{"formula": "low quartz (silicon(IV) oxide)", "case": "As-for-Si substitution neighboring an As-for-Si substitution, charge +1, spin 1/2, about C1 symmetry, nucleus: O with 1 Si at 1.64 Å and 1 As at 1.71 Å, 1.71 Å from the atom with the most spin", "xc": "r2SCAN on HSE06 geometries", "remark": "this charge is never the stable one; in a test radical the isotropic part was over 25% off the all-electron value", "isotropic ¹⁷O hyperfine constant A_iso [MHz]": -37.4, "b(¹⁷O) in A∥ = a + 2b [MHz]": -6.98}
{"formula": "monoclinic hafnium(IV) oxide", "sg": "P2₁/c", "case": "Fe interstitial defect, charge 0, spin 1, about C1 symmetry, nucleus: O with 3 Hf at 2.06 to 2.18 Å, 2.52 Å from the atom with the most spin", "xc": "DD-PBE0 on HSE06 geometries", "isotropic ¹⁷O hyperfine constant A_iso [MHz]": -10.9, "b(¹⁷O) in A∥ = a + 2b [MHz]": -2.53, "¹⁷O quadrupole coupling constant [MHz]": 1.65, "N↑ − N↓ in the atom's Voronoi cell [electrons]": 0.020}
{"formula": "alpha-aluminum(III) oxide", "case": "C-for-O substitution neighboring the O vacancy, charge +1, spin 1/2, about C1 symmetry, nucleus: O with 4 Al at 1.87 to 1.98 Å, 2.82 Å from the atom with the most spin", "xc": "HSE06 hybrid DFT", "isotropic ¹⁷O hyperfine constant A_iso [MHz]": -9.68, "b(¹⁷O) in A∥ = a + 2b [MHz]": -2.95, "¹⁷O quadrupole coupling constant [MHz]": 1.89, "EFG asymmetry parameter η": 0.86, "N↑ − N↓ in the atom's Voronoi cell [electrons]": 0.017, "s-orbital spin population in the atom's PAW sphere [electrons]": 0.001}
{"formula": "ZnO (zinc monoxide)", "case": "N-for-O substitution, charge +1, spin 1, about C1 symmetry, nucleus: O with 4 Zn at 1.95 to 1.99 Å, 3.17 Å from the atom with the most spin", "xc": "DD-PBE0 on HSE06 geometries", "remark": "this charge is never the stable one", "isotropic ¹⁷O hyperfine constant A_iso [MHz]": -2.44, "b(¹⁷O) in A∥ = a + 2b [MHz]": -3.42, "¹⁷O quadrupole coupling constant [MHz]": -0.79, "N↑ − N↓ in the atom's Voronoi cell [electrons]": 0.036}